First-principles data

r2SCAN + T-matrix and Boltzmann transport gives a Si_i center in ZB indium monophosphide (charge +2, no free-carrier scattering, 1e20 defects/cm³) (remark: this method missed its lab check on dopants that give free carriers; the defect's scattering is probably a little low) a lattice thermal conductivity at 300 K (with only the defect's force-constant change, as if it had no mass) of 26.8 W/(m K). HSE06 (partly with r2SCAN force constants) + T-matrix and Boltzmann transport gives a H_N center in beta-trisilicon tetranitride (2c (on the threefold axis) N site, neutral, H relaxed off the site, averaged over directions) (remark: the same calculation in r2SCAN missed its lab check; rough, as it's largely extrapolated to long waves; this method makes the pure crystal's conductivity far too high; rough, as an atom is too loosely held to be harmonic) a lattice thermal conductivity at 300 K (1e21 defects/cm³) of 25.8 W/(m K). r2SCAN + T-matrix and Boltzmann transport gives a Zn_i center in boron nitride [#216] (charge +2, no free-carrier scattering) (remark: this method missed its lab check on dopants that give free carriers; the defect's scattering is probably a little low) a lattice thermal conductivity at 300 K (1e17 defects/cm³) of 809 W/(m K), a lattice thermal conductivity at 300 K (1e18 defects/cm³) of 773 W/(m K), a lattice thermal conductivity at 300 K (1e19 defects/cm³) of 594 W/(m K) and a lattice thermal conductivity at 300 K (1e20 defects/cm³) of 249 W/(m K). PBEsol (partly with r2SCAN force constants) + T-matrix and Boltzmann transport gives a Zr_C center in zinc-blende carborundum (neutral, Zr relaxed off the site, like an interstitial beside a vacancy) (remark: the same calculation in r2SCAN missed its lab check; may not be converged in the phonon mesh; from a small supercell, whose images affect the defect strongly) a lattice thermal conductivity at 300 K (1e17 defects/cm³) of 479 W/(m K), a lattice thermal conductivity at 300 K (1e18 defects/cm³) of 448 W/(m K), a lattice thermal conductivity at 300 K (1e19 defects/cm³) of 318 W/(m K) and a lattice thermal conductivity at 300 K (1e20 defects/cm³) of 129 W/(m K). HSE06 (partly with r2SCAN force constants) + T-matrix and Boltzmann transport gives interstitial Si in zinc-blende InAs [F-43m] (charge +2, no free-carrier scattering, 1e20 defects/cm³) (remark: the same calculation in r2SCAN missed its lab check on dopants that give free carriers; the defect's scattering is probably a little low) a lattice thermal conductivity at 300 K (with only the defect's force-constant change, as if it had no mass) of 17.9 W/(m K). r2SCAN + T-matrix and Boltzmann transport gives a Gd_Ga center in wurtzite gallium mononitride (neutral, averaged over directions) (remark: this method missed its lab check) a lattice thermal conductivity at 300 K (1e17 defects/cm³) of 239 W/(m K), a lattice thermal conductivity at 300 K (1e18 defects/cm³) of 230 W/(m K), a lattice thermal conductivity at 300 K (1e19 defects/cm³) of 187 W/(m K), a lattice thermal conductivity at 300 K (1e20 defects/cm³) of 96.7 W/(m K) and a lattice thermal conductivity at 300 K (1e21 defects/cm³) of 30.6 W/(m K). HSE06 (partly with r2SCAN force constants) + T-matrix and Boltzmann transport gives a Be_Al center in wurtzite aluminium nitride [#186] (charge -1, no free-carrier scattering, 1e20 defects/cm³, averaged over directions) (remark: the same calculation in r2SCAN missed its lab check on dopants that give free carriers) a lattice thermal conductivity at 300 K (with only the defect's mass change) of 288 W/(m K). HSE06 (partly with r2SCAN force constants) + T-matrix and Boltzmann transport gives an In_Si center in zinc-blende Ge0.5Si0.5 (ordered model, charge -1, no free-carrier scattering, 1e20 defects/cm³) (remark: the same calculation in r2SCAN missed its lab check on dopants that give free carriers; the real, disordered material conducts heat much less well) a lattice thermal conductivity at 300 K (free paths limited by boundaries to 20 nm) of 8.19 W/(m K), a lattice thermal conductivity at 300 K (free paths limited by boundaries to 100 nm) of 16.8 W/(m K) and a lattice thermal conductivity at 300 K (free paths limited by boundaries to 1000 nm) of 28.8 W/(m K). PBEsol (partly with r2SCAN force constants) + T-matrix and Boltzmann transport gives a Ta_B center in zinc-blende boron monophosphide [#216] (neutral, 2 unpaired electrons, 1e20 defects/cm³) (remark: the same calculation in r2SCAN missed its lab check; leaves out scattering by the defect's spin or reorientation; from a small supercell, whose images affect the defect strongly) a lattice thermal conductivity at 300 K (free paths limited by boundaries to 20 nm) of 23.6 W/(m K), a lattice thermal conductivity at 300 K (free paths limited by boundaries to 100 nm) of 47.6 W/(m K) and a lattice thermal conductivity at 300 K (free paths limited by boundaries to 1000 nm) of 71.1 W/(m K). r2SCAN + T-matrix and Boltzmann transport predicts that a Fe_Ga center in β-gallia (octahedral Ga site, charge +2, 3 unpaired electrons, no free-carrier scattering, averaged over directions) (remark: this method missed its lab check on dopants that give free carriers; the defect's scattering is probably a little low; leaves out scattering by the defect's spin or reorientation; the change in the bonds probably reaches beyond the atoms calculated) has a lattice thermal conductivity at 300 K (1e17 defects/cm³) of 18.7 W/(m K), a lattice thermal conductivity at 300 K (1e18 defects/cm³) of 18.7 W/(m K), a lattice thermal conductivity at 300 K (1e19 defects/cm³) of 18.4 W/(m K), a lattice thermal conductivity at 300 K (1e20 defects/cm³) of 16.4 W/(m K) and a lattice thermal conductivity at 300 K (1e21 defects/cm³) of 9.97 W/(m K). r2SCAN + T-matrix and Boltzmann transport predicts that a F_i center in sapphire (aluminium oxide) (charge -1, no free-carrier scattering, 1e20 defects/cm³, averaged over directions) (remark: this method missed its lab check on dopants that give free carriers; the defect's scattering is probably a little low) has a lattice thermal conductivity at 300 K (with only the defect's force-constant change, as if it had no mass) of 34.3 W/(m K). HSE06 (partly with r2SCAN force constants) + T-matrix and Boltzmann transport predicts that a B_As center in cubic gallium monoarsenide (charge -2, no free-carrier scattering, 1e20 defects/cm³) (remark: the same calculation in r2SCAN missed its lab check on dopants that give free carriers; the defect's scattering is probably a little low) has a lattice thermal conductivity at 300 K (free paths limited by boundaries to 20 nm) of 5.93 W/(m K), a lattice thermal conductivity at 300 K (free paths limited by boundaries to 100 nm) of 12.5 W/(m K) and a lattice thermal conductivity at 300 K (free paths limited by boundaries to 1000 nm) of 23.7 W/(m K). r2SCAN + T-matrix and Boltzmann transport predicts that B on Sb's site in zinc-blende GaSb [F-43m] (charge -2, no free-carrier scattering, 1e20 defects/cm³) (remark: this method missed its lab check on dopants that give free carriers) has a lattice thermal conductivity at 300 K (with only the defect's mass change) of 26.4 W/(m K). HSE06 (partly with r2SCAN force constants) + T-matrix and Boltzmann transport predicts that an O_i center in B3 aluminum monophosphide (charge -2, no free-carrier scattering) (remark: the same calculation in r2SCAN missed its lab check on dopants that give free carriers; the defect's scattering is probably a little low) has a lattice thermal conductivity at 300 K (1e17 defects/cm³) of 105 W/(m K), a lattice thermal conductivity at 300 K (1e18 defects/cm³) of 103 W/(m K), a lattice thermal conductivity at 300 K (1e19 defects/cm³) of 90.3 W/(m K), a lattice thermal conductivity at 300 K (1e20 defects/cm³) of 49.5 W/(m K) and a lattice thermal conductivity at 300 K (1e21 defects/cm³) of 18.4 W/(m K). HSE06 (partly with r2SCAN force constants) + T-matrix and Boltzmann transport gives a Fe_i center in cubic diamond (carbon) (charge +1, 1 unpaired electron, no free-carrier scattering, 1e20 defects/cm³) (remark: the same calculation in r2SCAN missed its lab check on dopants that give free carriers; leaves out scattering by the defect's spin or reorientation; from a small supercell, whose images affect the defect strongly) a lattice thermal conductivity at 300 K (free paths limited by boundaries to 20 nm) of 55.0 W/(m K), a lattice thermal conductivity at 300 K (free paths limited by boundaries to 100 nm) of 119 W/(m K) and a lattice thermal conductivity at 300 K (free paths limited by boundaries to 1000 nm) of 182 W/(m K). HSE06 (partly with r2SCAN force constants) + T-matrix and Boltzmann transport gives Ca on Zn's site in ZnInGaO4 [R3m] (ordered model, neutral, 1e20 defects/cm³, averaged over directions) (remark: the same calculation in r2SCAN missed its lab check; the real, disordered material conducts heat much less well) a lattice thermal conductivity at 300 K (with only the defect's mass change) of 24.8 W/(m K) and a lattice thermal conductivity at 300 K (with only the defect's force-constant change) of 22.5 W/(m K). HSE06 (partly with r2SCAN force constants) + T-matrix and Boltzmann transport predicts that a Pb_Si center in c-elemental silicon (neutral, 1e20 defects/cm³) (remark: the same calculation in r2SCAN missed its lab check) has a lattice thermal conductivity at 300 K (with only the defect's mass change) of 59.9 W/(m K) and a lattice thermal conductivity at 300 K (with only the defect's force-constant change) of 142 W/(m K). PBEsol (partly with r2SCAN force constants) + T-matrix and Boltzmann transport predicts that a Zn_Sn center in rutile tin(IV) oxide [#136] (charge -2, no free-carrier scattering, 1e20 defects/cm³, averaged over directions) (remark: the same calculation in r2SCAN missed its lab check on dopants that give free carriers; the change in the bonds probably reaches beyond the atoms calculated) has a lattice thermal conductivity at 300 K (with only the defect's mass change) of 35.6 W/(m K). HSE06 (partly with r2SCAN force constants) + T-matrix and Boltzmann transport gives an Al_Hf center in monoclinic hafnium dioxide (charge -1, no free-carrier scattering, 1e20 defects/cm³, axes a < b < c) (remark: the same calculation in r2SCAN missed its lab check on dopants that give free carriers; the defect's scattering is probably a little low; the host's anharmonic force constants fit less well than usual) a lattice thermal conductivity at 300 K (along a) of 11.4 W/(m K), a lattice thermal conductivity at 300 K (along b) of 12.0 W/(m K) and a lattice thermal conductivity at 300 K (perpendicular to a and b) of 9.83 W/(m K). HSE06 (partly with r2SCAN force constants) + T-matrix and Boltzmann transport gives a Cu_Mg center in magnesium monoxide [#225] (charge -1, no free-carrier scattering, 1e20 defects/cm³) (remark: the same calculation in r2SCAN missed its lab check on dopants that give free carriers; the defect's scattering is probably a little low) a lattice thermal conductivity at 300 K (free paths limited by boundaries to 20 nm) of 17.7 W/(m K), a lattice thermal conductivity at 300 K (free paths limited by boundaries to 100 nm) of 27.8 W/(m K) and a lattice thermal conductivity at 300 K (free paths limited by boundaries to 1000 nm) of 36.5 W/(m K). HSE06 (partly with r2SCAN force constants) + T-matrix and Boltzmann transport gives P on B's site in cubic BAs [F-43m] (charge +1, 1 unpaired electron, no free-carrier scattering, 1e20 defects/cm³) (remark: the same calculation in r2SCAN missed its lab check on dopants that give free carriers; leaves out scattering by the defect's spin or reorientation; rough, as its electronic state depends on the k-points) a lattice thermal conductivity at 300 K (free paths limited by boundaries to 20 nm) of 18.3 W/(m K), a lattice thermal conductivity at 300 K (free paths limited by boundaries to 100 nm) of 45.0 W/(m K) and a lattice thermal conductivity at 300 K (free paths limited by boundaries to 1000 nm) of 76.5 W/(m K). r2SCAN + T-matrix and Boltzmann transport gives a Si_Zn center in zincite (zinc monoxide) (charge +2, no free-carrier scattering, 1e20 defects/cm³, averaged over directions) (remark: this method missed its lab check on dopants that give free carriers; the defect's scattering is probably a little low) a lattice thermal conductivity at 300 K (free paths limited by boundaries to 20 nm) of 8.81 W/(m K), a lattice thermal conductivity at 300 K (free paths limited by boundaries to 100 nm) of 15.8 W/(m K) and a lattice thermal conductivity at 300 K (free paths limited by boundaries to 1000 nm) of 25.2 W/(m K). PBEsol (partly with r2SCAN force constants) + T-matrix and Boltzmann transport predicts that a Ge_Ga center in zinc-blende gallium monophosphide (charge +1, no free-carrier scattering, 1e20 defects/cm³) (remark: the same calculation in r2SCAN missed its lab check on dopants that give free carriers) has a lattice thermal conductivity at 300 K (with only the defect's mass change) of 96.6 W/(m K). PBEsol (partly with r2SCAN force constants) + T-matrix and Boltzmann transport predicts that Zn on Zr's site in monoclinic ZrO2 [P21/c] (charge -2, no free-carrier scattering, 1e20 defects/cm³, averaged over directions) (remark: the same calculation in r2SCAN missed its lab check on dopants that give free carriers; the host's anharmonic force constants fit less well than usual) has a lattice thermal conductivity at 300 K (with only the defect's mass change) of 10.6 W/(m K).